{"formula": "bare RuAl(110)", "case": "Ru atom (bonded to 7 C, and to 2 Al and 2 Ru of the surface) of intact adsorbed Ru(EtCp)2, coverage 1.00 per nm²", "xc": "RPBE ΔSCF on r²SCAN+rVV10 geometries", "remark": "its lab check passed, but had no case like this; partly dissociated, with a bond stretched by over 18%; at best metastable, as a reacted form is lower; less sure for a transition metal in a compound", "ΔBE(Ru 3d5/2) vs. the substrate peak [eV]": 0.96}